Simulation summary

DFT (PBEsol) predicts that Cr2VTe4 in C2/m has a shortest distance from Cr to its first shell of neighbours of 2.666 Å and a longest distance from Cr to its first shell of neighbours of 2.979 Å.